First-principles data

| crystal | system | theory | remark | Arrhenius activation energy of molecular desorption at 250 °C [eV] | log10(k_des/s⁻¹) for molecular desorption at 150 °C | log10(k_des/s⁻¹) for molecular desorption at 250 °C | log10(k_des/s⁻¹) for molecular desorption at 350 °C | log10(k_des/s⁻¹) for molecular desorption at 450 °C |
|---|---|---|---|---|---|---|---|---|
| bare Co(0001) | H2 adsorbed, 0.84 nm² cell | transition-state theory on rev-vdW-DF2//r2SCAN+rVV10 | this method missed its lab check on desorption | 0.21 | 11.6 | 12.1 | 12.4 | 12.6 |
| amorphous Al2O3 with 7.2 OH per nm² | trimethylaluminium adsorbed, 1.11 nm² cell | transition-state theory on optB88-vdW//r2SCAN+rVV10 | not checked against measurements; includes a surface proton's move; one patch of a glass that a learned potential made; the slab has a lower form | 1.64 | -0.9 | 2.9 | 5.4 | 7.2 |